[DFT-HSE06] 2H-AlN, Ni_Al center, charge -2, spin 1/2, about Cs symmetry, nucleus: Ni with 4 N at 2.06 to 2.18 Å, part of the defect and with the most spin (remark: not checked against measurements): nuclear quadrupole coupling constant e²qQ/h of ⁶¹Ni = 85.1 MHz, asymmetry parameter η = 0.53
[r²SCAN on HSE06 geometries] sinoite (Si₂N₂O), Mn_Si center, charge -2, spin 5/2, about C1 symmetry, nucleus: Mn with 1 O at 1.92 Å and 3 N at 1.99 to 2.02 Å, part of the defect and with the most spin: spin-up minus spin-down electron count in the atom's Voronoi cell = 4.465 electrons
[a mean-field microkinetic model on RPBE//rev-vdW-DF2 (worse than guessing on published processes)] thermal ALD of Al3Ti on Al-terminated Al3Ti(110) from Ti(CH3)Cl3, then Al(CH3)3, then H2, doses: 10 Pa for 2 s then 100 Pa for 10 s then 100 Pa for 10 s, with 5 s purges (remark: this model missed its lab check; growth from the precursor alone may be false; the model has no sink for the precursor's carbon, so any that stays limits growth; saturation is unsure, as dense layers rebuild the surface; no growth of Al3Ti, with solid TiC favoured; that may be false, as this functional puts deposition too far uphill): net Al gain per ALD cycle at a substrate temperature of 100 °C = -0.0062 atoms/nm², net Ti gain per ALD cycle at a substrate temperature of 100 °C = 0.024 atoms/nm²
[harmonic transition-state theory on rev-vdW-DF2] reaction MoH2(NH3)Cp2* → MoH(NH3)Cp2* + H* on Mo/N-terminated β-Mo2N(001) (remark: this method missed its lab check on barriers; an adsorbate's ring lies on the surface, and has nearly left its metal; the barrier may be far too high, as the path may not begin at the reactant's lowest pose): log10 of the forward rate constant in s⁻¹ at 200 °C = 5.1, log10 of the forward rate constant in s⁻¹ at 300 °C = 6.7, log10 of the forward rate constant in s⁻¹ at 400 °C = 7.9, common logarithm of the rate constant of the back reaction in s⁻¹ per site, at 300 °C and unit coverages = 7.3
[ωB97M-V//ωB97X-D3(BJ)] gas-phase dissociative ionization e⁻ + Sn(tBu)(NMe2)3 → Sn(tBu)(NMe2)2 + NMe2⁺ (rearranged) + 2 e⁻ (remark: not checked against measurements): thermochemical threshold Eth(0 K) = 8.25 eV
[r²SCAN with semicore states] amorphous Ga-Zn mixed oxide with a molar Ga-to-Zn ratio of 2:1, O atom (bonded to 3 Ga at 1.87 to 1.93 Å) (the lower in coupling of 2 such), defect-free, quenched sample 6 (remark: such values missed their lab check; a learned potential made the glass): ¹⁷O quadrupolar coupling constant C_Q = 5.94 MHz
[HSE06 ΔSCF on r²SCAN+rVV10 geometries] clean α-Al₂O₃(0001), F atom (bonded to C) of intact adsorbed CH2F2, coverage 0.73 per nm² (remark: not checked against measurements): F 1s XPS chemical shift referenced to the F atom bonded to C in the free CH₂F₂ molecule = 0.23 eV
[DFT-r2SCAN] O vacancy with added H and F near the a-Al₂O₃/a-InGaZnO₄ interface, 5.1 Å into the amorphous Al2O3 from interface 1 (remark: one site in one model; one charge is only metastable; the same calculation in HSE06 missed its lab check): (+2/+1) charge transition level above the a-InGaZnO₄ VBM = 4.58 eV, (+2/0) charge transition level above the a-InGaZnO₄ VBM = 2.61 eV
[r²SCAN on HSE06 geometries] monoclinic ZrO₂, Cl_O–Al_Zr pair, charge -1, spin 1/2, on the O site with 3 Zr at a mean 2.09 Å, about C1 symmetry, nucleus: Cl with 1 Al at 2.33 Å and 2 Zr at 2.52 to 2.53 Å, part of the defect, 2.52 Å from the atom with the most spin: CQ(³⁵Cl) = -14.9 MHz, spin-up minus spin-down electron count in the atom's Voronoi cell = 0.009 electrons
[ωB97M-V/C-PCM//B3LYP-D4] aqueous hydrolysis of the B-N bond in the boron nitride cluster model B(NH₂)₂-NHB(NH₂)₂, 3 further explicit waters, in pure water, associative path (remark: this method missed its lab check): Gibbs free energy of the product complex relative to the separated reactants at 25 °C = -7.8 kJ/mol
[r²SCAN+rVV10] hydroxylated hexagonal La₂O₃(0001) surface with 10.0 OH/nm², reaction OH* + NH3 → NH2* + H2O (surface group's replacement), 1.20 nm² cell: ΔE_ZPE of adsorption, prior to reaction = 0.09 eV
[rev-vdW-DF2] SiH₂Cl/Si-terminated TaSi₂(101̄2) with an F precoverage of 15.7 nm⁻², 1.53 nm² cell (remark: the surface itself rearranges; the layer rearranges into a lower form than its reference; the layer has a lower arrangement that the search missed; the search may have missed a lower arrangement of the layer; may include a further rebuilding of the surface): net Bader charge of the adsorbate = 0.14 e, ΔWF on adsorption = 0.01 eV, top harmonic vibrational frequency of the adsorbed species = 2197 cm⁻¹
[HSE06 on r²SCAN geometries] amorphous Ga-Zn mixed oxide with a molar Ga-to-Zn ratio of 1:2, O atom (bonded to 1 Ga and 3 Zn; 2.93 Å from the defect) at interstitial H (charge -1; as H on metal; nearest metals Ga at 1.6 Å, Ga at 2.4 Å, Zn at 3.0 Å, Zn at 3.2 Å and Zn at 3.3 Å) (remark: such values missed their lab check; a learned potential made the glass; usually not the lowest form at this charge; includes a lasting rearrangement of the glass): ¹⁷O quadrupolar coupling constant C_Q = -1.40 MHz
[detailed balance with unit sticking on rev-vdW-DF2] Al(Me-amd)(CH3)2 adsorbed on Al/Cu-terminated θ-CuAl2(101), Me-amd: N,N'-dimethylacetamidinate (remark: this method missed its lab check on binding energies): log10(kd/s⁻¹) for desorption at 200 °C = 5.8, log10(kd/s⁻¹) for desorption at 300 °C = 8.2, log10(kd/s⁻¹) for desorption at 400 °C = 9.8
[DFT-r2SCAN] AlOs in Pm3̄m, vacancy-assisted antimony migration, on Al's site, paired with a vacancy of Al (remark: this method missed its lab check; an upper bound): Ea for diffusion at constant cv = 3.76 eV
[r²SCAN+rVV10] N₂H₄ adsorbed on aminated monoclinic HfO₂(001), with 3.8 bridging NH₂ and 3.8 bridging OH per nm², coverage 0.95 per nm², intact (remark: the surface is metastable, as it has a lower form): adsorption-induced deformation energy of the surface = 0.20 eV, adsorbate strain energy (distortion/interaction analysis) = 0.01 eV, ΔE_int of the deformed adsorbate and slab = -1.41 eV, nonlocal correlation contribution to the adsorption energy (dispersion) = -0.25 eV, adsorption ΔZPE = 0.10 eV, top harmonic vibrational wavenumber of the adsorbate = 3526 cm⁻¹
[r²SCAN ΔSCF on r²SCAN+rVV10 geometries] clean In₀.₅Ga₀.₅As(110) surface, surface As atom (bonded to 2 Ga and In, and to F of the adsorbate; 0.7 Å below the adsorbate-free surface's top heavy atom) beside reacted SF6 (split into F3S (with no bond to the surface), F (on In), F (on As) and F (on Ga)), coverage 0.69 per nm² (remark: its lab check passed, but had no case like this; the alloy is an ordered stand-in; other products may be lower): As 3d5/2 binding energy shift relative to the substrate peak = 1.36 eV, As 3d5/2 initial-state shift vs. the substrate line = 1.03 eV, core-hole screening contribution to the As 3d5/2 BE shift relative to the substrate signal = 0.33 eV
[r²SCAN+rVV10] Ni_3 on W(110)-(2×1)-O (0.5 ML, threefold hollow sites), lowest form found, unreacted with the surface (remark: this method missed its lab check; a much lower form may have been missed; the heaped form may be barely stable, or a saddle): Eb = [n E_adatom/slab − E_cluster/slab − (n − 1) E_slab]/n = 0.21 eV, energy required to detach a single atom from the cluster onto the bare surface as an isolated adatom = 0.38 eV, formation energy per metal atom (reference: bulk metal) = 0.75 eV, average energy per atom needed to remove all atoms of the cluster from the surface to vacuum as free atoms = 4.10 eV
[DFT (LDA)] AbC AbC-stacked SnSSe/SnSe₂ heterobilayer with SnSSe on top, ordered Se-Sn-S from the bottom, sites lettered from the bottom, anions in capitals, strained to a common lattice (remark: not checked against measurements): distance from the top atomic plane of the lower layer to the bottom atomic plane of the upper layer = 2.784 Å, change in electrostatic potential from the bottom vacuum to the top vacuum = -299.2 mV, interlayer shear frequency ωS in the rigid-layer model = 21.5 cm⁻¹, layer-breathing phonon frequency with the layers treated as rigid = 30.0 cm⁻¹
[DFT-r2SCAN] amorphous InGaZnO4 (cooled at 3 K/ps), Ga atom (neighbours O at 1.82, 1.83, 1.88 and 1.96 Å; nearest metal Zn at 2.91 Å; 2.09 Å from the defect) at an O vacancy (charge +2; the missing O was bonded to 2 In and 1 Ga; nearest metals In at 2.0 Å, Ga at 2.1 Å, Ga at 2.5 Å, In at 2.7 Å and Ga at 3.3 Å) (remark: such values missed their lab check; a learned potential made the glass): ⁷¹Ga quadrupole coupling C_Q (eQV_zz/h) = 32.4 MHz, electric field gradient asymmetry parameter = 0.72
[harmonic transition-state theory on RPBE//rev-vdW-DF2] reaction CoCp(CO)2* → CoCp(CO)* + CO* on Si-terminated CoSi2(111) precovered with 2.7 N(CH3)2 per nm², 1.49 nm² cell (remark: may be too fast, as any rise to the separated fragments isn't counted): common logarithm of the reaction probability per surface collision from the gas phase at 300 °C, layer blocking not included = -14.7
[optB88-vdW//rev-vdW-DF2] reaction Al(CH3CH(CH2)CH3)Br2* → Al(CH3CH(CH2)CH3)Br* + Br* on Al-terminated D023-ZrAl3(110) (remark: the same calculation in rev-vdW-DF2 missed its lab check): barrier height from the adsorbed reactant to the transition state = 0.04 eV, saddle-point energy with respect to the gaseous reactant = -2.16 eV
[r²SCAN+rVV10] otherwise clean germanium (001)-(2×1) surface, reaction Al(CH3)2* → AlCH3* + CH3* (decomposition of an adsorbed fragment; the group's CH3 moves to a surface Ge atom that is three or more bonds from its site, and its Al atom bonds to a surface Ge atom that is two bonds from its site) at the two atoms of one dimer (Ge-Al(CH3)2 and Ge-CH3), 2.56 nm² cell (remark: this method missed its lab check on barriers; a state with two lone dangling bonds may have a lower, spin-polarized form): activation barrier = 0.53 eV, activation energy for the back reaction = 0.74 eV
[LAK on r²SCAN+rVV10 geometries] 2H-MoTe2 (P63/mmc) with V on 12.5% of the Mo sites (1.6×10²¹ cm⁻³), bulk layered crystal, periodic array of neutral dopants, at the undoped r2SCAN+rVV10 lattice, no spin-orbit coupling (remark: not checked against measurements; its carriers are neither clearly free nor bound): EC(doped) − EC(undoped) with the host cores aligned = 0.053 eV, CBM spectral weight = 94 %, V character at the bottom of the conduction band = 15 %, CBM exchange splitting ΔEex (minority − majority) = 0.114 eV